Calculated properties

Formula & Space group & System & Theory & Result \\
\hline
HfWSi2C4 & P3m1 & (11-20) surface, 8.0 Å film & r2SCAN+SOC & ionization potential 4.1 eV \\
intermetallic Ti4Rh3Co & P4/mmm & Hf_Ti (13-fold site), 1 in 16 & r²SCAN & substitution energy 0.1 eV \\
Au2GeBi2 & P-1 & - & LDA & density of states within about 0.2 eV of the Fermi level 0.415 states/eV per atom \\
magnesium cadmium zinc selenide (MgCd2ZnSe4) & P3m1 & (11-20)-oriented surface, 10.5 Å film & HSE & ionization potential 6.4 eV \\